First-principles data

otherwise H-covered Si(001)-2×1, band of the rock of SiH3 bonded to Si (2 modes per cell) at the reacting site after the step Si2H6(g) → SiH3* + SiH3* (at the two atoms of one dimer (bare Si and bare Ge)), 2.4 nm² cell by r2SCAN+rVV10 (remark: the product may have lower forms) => ω<sub>harm</sub> (intensity-weighted mean) 524 cm^-1, harmonic wavenumber after deuteration (H → D) 411 cm^-1
bare α-Al<sub>2</sub>O<sub>3</sub>(0001) slab, band of the skeletal bend at Al bonded to six O (mixed with the Hf-O stretch of O bonded to three Al and Hf; antisymmetric Al-O stretch of O bonded to three Al and Hf; one mode per cell) at the reacting site after the step HfCl4 → HfCl3* + Cl*, A<sub>cell</sub> = 1.4 nm² by rev-vdW-DF2 (remark: such values missed their lab check in r2SCAN+rVV10; the product may have lower forms) => harmonic vibrational frequency 740 cm^-1
alpha-quartz SiO<sub>2</sub> (P3<sub>2</sub>21), complex formed by substitutional Al on the Si site and substitutional C on the Si site, charge -1, C1 symmetry, local vibrational mode: the 5th highest of 5, in a phonon gap by r²SCAN (remark: its lab check passed, but had no case like this) => harmonic frequency 917 cm^-1, harmonic LVM frequency (defect carbon as ¹³C instead of ¹²C) 893 cm^-1
hydroxylated m-HfO<sub>2</sub>(-111) surface (OH coverage: 2.3 nm⁻² terminal, 2.3 nm⁻² bridging), band of the bend of OH bonded to two Hf (mixed with the skeletal bend at OH bonded to two Hf; symmetric Hf-O stretch of OH bonded to two Hf; the 5th highest in wavenumber of 5 such; 2 modes per cell) at the reacting site before the step O-H* + O-HfCl3* → (O)2HfCl2* + HCl (earlier: HfCl4 binds at O-H and loses Cl as HCl), A<sub>cell</sub> = 1.3 nm² by rev-vdW-DF2 (remark: such values missed their lab check in r2SCAN+rVV10; less sure, as it couples to atoms that were held) => ω<sub>harm</sub> (intensity-weighted mean) 478 cm^-1
gaseous CoCl3, name: cobalt trichloride by ωB97X-D3(BJ) => harmonic frequency ω_1 (of 6 modes, lowest first) 109 cm^-1, harmonic frequency ω_2 (of 6 modes, lowest first) 110 cm^-1, harmonic frequency ω_3 (of 6 modes, lowest first) 110 cm^-1, harmonic frequency ω_4 (of 6 modes, lowest first) 377 cm^-1, harmonic frequency ω_5 (of 6 modes, lowest first) 476 cm^-1, harmonic frequency ω_6 (of 6 modes, lowest first) 476 cm^-1
hydroxylated monoclinic ZrO<sub>2</sub>(-111) slab carrying 4.5 bridging OH groups per square nanometer, band of the O-H stretch of weakly hydrogen-bonded OH bonded to two Zr (one mode per cell) at the reacting site after the step O-H* + MoO2Cl2 → O-MoO2Cl* + HCl, A<sub>cell</sub> = 1.3 nm² by rev-vdW-DF2 (remark: such values missed their lab check in r2SCAN+rVV10; the product may have lower forms) => harmonic vibrational frequency 3547 cm^-1
H-covered Ge(111), band of the bend of GeH bonded to three Ge (2 modes per cell) at the reacting site before the step AsH3(g) + H* → AsH2* + H2(g) (at a surface Ge atom), 1.2 nm² cell by rev-vdW-DF2 => ω<sub>harm</sub> (intensity-weighted mean) 531 cm^-1
monoclinic InGaZnO<sub>4</sub> (P2/m), complex formed by substitutional N on the O site and substitutional Si on the Ga site, Ga and Zn ordered in rows, charge +1, C1 symmetry, local vibrational mode: the 2nd highest of 4, shared by the defect's N and Si by PBEsol at r2SCAN's lattice (remark: its lab check passed, but had no case like this) => harmonic frequency 801 cm^-1
4H-SiC, complex formed by substitutional P on the C site and a C interstitial, 4H polytype, charge +1, C1 symmetry, local vibrational mode: the highest of 2, mainly a stretch of C-C by HSE06 at r2SCAN's lattice => harmonic frequency 1212 cm^-1
gaseous Hf(O)H2⁺, doublet, rearranged, cation of: dihydridooxohafnium by ωB97X-D3(BJ) => harmonic frequency ω_1 (of 6 modes, lowest first) 422 cm^-1, harmonic frequency ω_2 (of 6 modes, lowest first) 438 cm^-1, harmonic frequency ω_3 (of 6 modes, lowest first) 498 cm^-1, harmonic frequency ω_4 (of 6 modes, lowest first) 827 cm^-1, harmonic frequency ω_5 (of 6 modes, lowest first) 1877 cm^-1, harmonic frequency ω_6 (of 6 modes, lowest first) 3890 cm^-1
NH<sub>2</sub>/NH-terminated β-Si<sub>3</sub>N<sub>4</sub>(0001) (6.0 NH<sub>2</sub> nm⁻², 6.0 NH nm⁻²), band of the antisymmetric Si-N stretch of NH bonded to two Si (one mode per cell) at the reacting site after the step N-H* + SiMe3Cl → N-SiMe2Cl* + CH4, A<sub>cell</sub> = 1.5 nm² by PBEsol (remark: such values missed their lab check in r2SCAN+rVV10; the product may have lower forms) => harmonic vibrational frequency 988 cm^-1
AlN(0001), with NH2 on three in four of the top Al atoms and NH3 on the rest, band of the wag of NH2 bonded to Al (mixed with the rock of NH2 bonded to Al; the 2nd highest in wavenumber of 3 such; 2 modes per cell), 1.0 nm² cell by PBEsol (remark: the slab has an unscreened polarization field) => ω<sub>harm</sub> (intensity-weighted mean) 696 cm^-1
beta-Ga2O3 (C2/m), C on O's site next to N on O's site, charge +3, at a 3-fold site of O, C1 symmetry, local vibrational mode: the highest of 2, shared by the defect's C and N by PBEsol at r2SCAN's lattice (remark: its lab check passed, but had no case like this; the structure may be metastable in r2SCAN) => harmonic frequency 1472 cm^-1
gaseous PO2F⁻, doublet, anion of: fluorodioxophosphorus by ωB97X-D3(BJ) => harmonic frequency ω_1 (of 6 modes, lowest first) 372 cm^-1, harmonic frequency ω_2 (of 6 modes, lowest first) 394 cm^-1, harmonic frequency ω_3 (of 6 modes, lowest first) 501 cm^-1, harmonic frequency ω_4 (of 6 modes, lowest first) 696 cm^-1, harmonic frequency ω_5 (of 6 modes, lowest first) 1072 cm^-1, harmonic frequency ω_6 (of 6 modes, lowest first) 1260 cm^-1
gaseous SnI3⁺, singlet, cation of: tin triiodide by ωB97X-D3(BJ) => harmonic frequency ω_1 (of 6 modes, lowest first) 54 cm^-1, harmonic frequency ω_2 (of 6 modes, lowest first) 54 cm^-1, harmonic frequency ω_3 (of 6 modes, lowest first) 73 cm^-1, harmonic frequency ω_4 (of 6 modes, lowest first) 183 cm^-1, harmonic frequency ω_5 (of 6 modes, lowest first) 288 cm^-1, harmonic frequency ω_6 (of 6 modes, lowest first) 288 cm^-1
wurtzite BeO (P6<sub>3</sub>mc), H interstitial, charge -1, C3v symmetry, local vibrational mode: the highest of 2, 2-fold degenerate by PBEsol at r2SCAN's lattice => harmonic frequency 2006 cm^-1